Calculated properties

Task: estimate the r²SCAN+U result for columbite-type nickel niobate.
Answer: ρ 5.61 g cm⁻³ and E_hull (compound itself excluded from the hull) -41 meV/atom

Q: What does r²SCAN+U give for MnNiMgF₆ [Pna2₁, No. 33]?
A: The ρ is 4.04 g cm⁻³ and the E_hull (compound itself excluded from the hull) is 8 meV/atom.

Q: What does r²SCAN+rVV10 give for Ba3SrBi3 [R3c]?
A: The ρ is 6.51 g cm⁻³, the E_hull (compound itself excluded from the hull) is 30 meV/atom, the atomization energy per atom is 3.47 eV atom⁻¹ and the N(EF) is 0.98 per eV per atom.

Task: estimate the r²SCAN+rVV10 result for Li3Cu3In6Sn2S14 [P1].
Answer: ρ 4.22 g cm⁻³, E_hull (compound itself excluded from the hull) 25 meV/atom and atomization energy per atom 3.77 eV atom⁻¹

Q: What does r2SCAN meta-GGA give for Li2AuTaTe4 [Pma2]?
A: The ρ is 5.51 g cm⁻³, the E_hull (compound itself excluded from the hull) is 22 meV/atom and the atomization energy per atom is 3.57 eV atom⁻¹.

Task: estimate the DFT (PBEsol) result for Be₁₃Pd₂Li₃ [P6̄m2, No. 187].
Answer: ρ 3.42 g cm⁻³, E_hull (compound itself excluded from the hull) 75 meV/atom and N(EF) 0.33 per eV per atom

Q: What does r2SCAN meta-GGA give for NiTiB [Cmcm, No. 63]?
A: The ρ is 6.25 g cm⁻³, the E_hull (compound itself excluded from the hull) is 68 meV/atom, the atomization energy per atom is 5.89 eV atom⁻¹ and the N(EF) is 0.56 per eV per atom.

Task: estimate the r²SCAN+rVV10 result for Mo₂CuNaN₄ [R3̄m, No. 166].
Answer: ρ 6.33 g cm⁻³, E_hull (compound itself excluded from the hull) 80 meV/atom, atomization energy per atom 4.95 eV atom⁻¹ and N(EF) 0.54 per eV per atom

Q: What does r²SCAN+U give for CsW6Sb2O24(NO2) [R3]?
A: The ρ is 5.80 g cm⁻³ and the E_hull (compound itself excluded from the hull) is 33 meV/atom.

Task: estimate the r2SCAN meta-GGA result for Os₇V₂C [P6̄m2, No. 187].
Answer: ρ 18.53 g cm⁻³, E_hull (compound itself excluded from the hull) 78 meV/atom, atomization energy per atom 7.50 eV atom⁻¹ and N(EF) 0.61 per eV per atom

Q: What does r2SCAN meta-GGA give for ZnNb₃Ti [I4mm, No. 107]?
A: The ρ is 7.66 g cm⁻³, the E_hull (compound itself excluded from the hull) is 50 meV/atom, the atomization energy per atom is 5.15 eV atom⁻¹ and the N(EF) is 1.16 per eV per atom.

Q: What does r²SCAN+U give for 3R-silver ferrite?
A: The ρ is 6.51 g cm⁻³ and the E_hull (compound itself excluded from the hull) is -30 meV/atom.
As measured, it has a density of 6.39 g/cm³ (delafossite, single crystal, Berman balance in toluene).

Task: estimate the r2SCAN meta-GGA result for Hg2In3 [R-3m].
Answer: ρ 9.55 g cm⁻³, E_hull (compound itself excluded from the hull) 0 meV/atom, atomization energy per atom 1.64 eV atom⁻¹ and N(EF) 0.39 per eV per atom

Task: estimate the r2SCAN meta-GGA result for gamma-TiCu [P4/nmm].
Answer: ρ 6.56 g cm⁻³, E_hull (compound itself excluded from the hull) -10 meV/atom, atomization energy per atom 4.43 eV atom⁻¹ and N(EF) 0.58 per eV per atom
In the lab, TiCu (amorphous) shows a density of 6.25 g/cm³.

Task: estimate the DFT (PBEsol) result for Tl₃Ba₅ [P6₃/mcm, No. 193].
Answer: ρ 6.42 g cm⁻³, E_hull (compound itself excluded from the hull) 57 meV/atom and N(EF) 1.05 per eV per atom

Task: estimate the r²SCAN+rVV10 result for RuLi₄H₆ [R3̄c, No. 167].
Answer: ρ 2.43 g cm⁻³, E_hull (compound itself excluded from the hull) -65 meV/atom and atomization energy per atom 2.96 eV atom⁻¹

Task: estimate the r²SCAN+rVV10 result for gallium nitride [P4/nmm, No. 129].
Answer: ρ 5.77 g cm⁻³, E_hull (compound itself excluded from the hull) 792 meV/atom and atomization energy per atom 3.83 eV atom⁻¹
As measured, GaN (P63mc) has a density of 6.15 g/cm³ (298 K). As measured, GaN (wurtzite, P63mc) has a cohesive energy of 4.48 eV per atom.

Task: estimate the r2SCAN meta-GGA result for Ag₅Ti₂B₂ [Pmmn, No. 59].
Answer: ρ 8.42 g cm⁻³, E_hull (compound itself excluded from the hull) 47 meV/atom, atomization energy per atom 4.36 eV atom⁻¹ and N(EF) 0.36 per eV per atom

Task: estimate the r2SCAN meta-GGA result for ZnNiLa₂P₄ [I4̄2d, No. 122].
Answer: ρ 5.64 g cm⁻³, atomization energy per atom 4.46 eV atom⁻¹ and N(EF) 0.229 per eV per atom

Task: estimate the r2SCAN meta-GGA result for V₆NbTa₃Ge₂ [P3m1, No. 156].
Answer: ρ 10.07 g cm⁻³, E_hull (compound itself excluded from the hull) 37 meV/atom, atomization energy per atom 5.79 eV atom⁻¹ and N(EF) 1.09 per eV per atom

Q: What does r2SCAN meta-GGA give for AlIn₃Au₂Pt₂Mg₄Li₄ [Cmm2, No. 35]?
A: The ρ is 7.90 g cm⁻³, the E_hull (compound itself excluded from the hull) is 4 meV/atom, the atomization energy per atom is 3.26 eV atom⁻¹ and the N(EF) is 0.23 per eV per atom.

Task: estimate the r2SCAN meta-GGA result for Sr₆YAlB₆O₁₈ [R3̄, No. 148].
Answer: ρ 4.25 g cm⁻³, E_hull (compound itself excluded from the hull) -20 meV/atom and atomization energy per atom 6.49 eV atom⁻¹

Q: What does r2SCAN meta-GGA give for Bi4Ti3O12 [Aea2]?
A: The ρ is 7.93 g cm⁻³, the E_hull (compound itself excluded from the hull) is -16 meV/atom and the atomization energy per atom is 5.30 eV atom⁻¹.
As measured, it has a density of 7.85 g/cm³ (orthorhombic).

Q: What does r2SCAN meta-GGA give for Nb₅Zr [P4/mmm, No. 123]?
A: The ρ is 8.15 g cm⁻³, the atomization energy per atom is 6.26 eV atom⁻¹ and the N(EF) is 1.51 per eV per atom.

Task: estimate the r²SCAN+rVV10 result for GeAs₂Se₃ [P4₁2₁2, No. 92].
Answer: ρ 4.52 g cm⁻³, E_hull (compound itself excluded from the hull) 58 meV/atom and atomization energy per atom 3.18 eV atom⁻¹

Task: estimate the r²SCAN+rVV10 result for Zn₄Se₃S [P4̄3m, No. 215].
Answer: ρ 5.09 g cm⁻³, E_hull (compound itself excluded from the hull) 7 meV/atom and atomization energy per atom 3.10 eV atom⁻¹

Q: What does r2SCAN meta-GGA give for antifluorite diberyllium boride [Fm3̄m, No. 225]?
A: The ρ is 2.00 g cm⁻³, the E_hull (compound itself excluded from the hull) is 106 meV/atom, the atomization energy per atom is 4.54 eV atom⁻¹ and the N(EF) is 0.24 per eV per atom.
In experiments on it, the density is 1.91 g/cm³ (X-ray).

Task: estimate the PBE0 result for W₂TaEr₂CsO₁₂ [C2/c, No. 15].
Answer: ρ 5.41 g cm⁻³ and E_hull (compound itself excluded from the hull) 46 meV/atom

Q: What does r2SCAN meta-GGA give for SbAs3O6 [Pc]?
A: The ρ is 4.17 g cm⁻³, the E_hull (compound itself excluded from the hull) is 10 meV/atom and the atomization energy per atom is 4.12 eV atom⁻¹.

Task: estimate the optB86b-vdW result for LaMgSb2 [Pbcm].
Answer: ρ 6.02 g cm⁻³ and N(EF) 0.193 per eV per atom

Q: What does vdW-DF3-opt2 give for Nd₂Ge₃Te₅Se₅ [Pmn2₁, No. 31]?
A: The ρ is 6.26 g cm⁻³, the E_hull (compound itself excluded from the hull) is 44 meV/atom and the N(EF) is 0.15 per eV per atom.

Q: What does r2SCAN meta-GGA give for Rh₂Mg₂B [Cmmm, No. 65]?
A: The ρ is 6.19 g cm⁻³, the E_hull (compound itself excluded from the hull) is -14 meV/atom, the atomization energy per atom is 4.65 eV atom⁻¹ and the N(EF) is 0.19 per eV per atom.